{"formula": "monoclinic iron(II) diphosphate", "sg": "C2/m", "xc": "GGA-PBEsol", "remark": "doubtful: the gap is so narrow that the bands may be inverted", "orientationally averaged effective hole mass (harmonic average) [m_0]": 5.167}
{"formula": "Ne", "sg": "Fm-3m", "xc": "HSE06+D3", "remark": "doubtful: two programs disagree under rVV10", "orientationally averaged effective hole mass (harmonic average) [m_0]": 5.896}